{"formula": "ZrO2", "sg": "P42/nmc", "case": "interstitial Ni", "xc": "r²SCAN with HSE06 band edges", "remark": "a lower state may be missing; less sure for a partly filled d or f shell; an unsure finite-size correction; a charge may not be stable; the host's gap may be too narrow", "transition level (4+/3+) above E_v [eV]": 1.68, "transition level (4+/3+) below E_c [eV]": 4.03}
{"formula": "calcium–mercury neutral-atom pair in isolation", "case": "lowest state found, E(AB) − E(A) − E(B)", "xc": "scalar-relativistic Hartree-Fock", "remark": "not checked against measurements", "E_int at R = 0.3 Å [eV]": 9133.3, "E_int at R = 0.35 Å [eV]": 6146.3, "E_int at R = 0.4 Å [eV]": 4244.1, "E_int at R = 0.45 Å [eV]": 3004.7, "E_int at R = 0.5 Å [eV]": 2186.2, "E_int at R = 0.6 Å [eV]": 1238.4}
{"formula": "GaN", "sg": "P63mc", "case": "I2 stacking fault on (0001), with 2×10²⁰ free electrons per cm³", "xc": "r2SCAN", "remark": "not checked against measurements", "fault energy per unit area [mJ/m²]": 48.3}
{"formula": "undercoordinated Si atom with three Si neighbours near the interface of a HfO2/SiO2 stack on Si(001)", "case": "0.6 Å into the Si from interface 4, the lower (001) face of Si against SiO2, total charge 0, reaction: Si-H → bare Si + H on a nearby anion", "xc": "HSE06 + transition-state theory with a kT/h prefactor", "remark": "one path at one site in one model; the products have a lower arrangement; this method missed its lab check", "base-10 logarithm of the reverse rate constant (s⁻¹) including zero-point energy at 125 °C": 10.6, "base-10 logarithm of the reverse rate constant (s⁻¹) including zero-point energy at 400 °C": 11.8}